compound & space group & method & electron DOS effective mass [m_0] & effective density of states at the conduction band edge at 300 K [cm^-3] & energy difference between the first and second conduction bands [eV] & hole effective mass [m_0] & m$_{dh}$* [m_0] & N$_V$ (300 K) [cm^-3] \\
\hline
Cs$_2$ZrTe$_3$O$_{12}$ & No. 166 & r2SCAN & 0.49 & 8.6e+18 & 2.83 & 2.9 & 8.2 & 5.9e+20 \\
Rb$_2$SrCeS$_4$ & No. 10 & r²SCAN+rVV10 & 29 & 4e+21 & 0.00 & 1.3 & 1.2 & 3.5e+19 \\